Simulation summary

* trigonal MgPb7SSe7 (P3m1): optB88-vdW (remark: doubtful: it includes the strain energy of another functional's geometry) formation enthalpy -0.5 eV/atom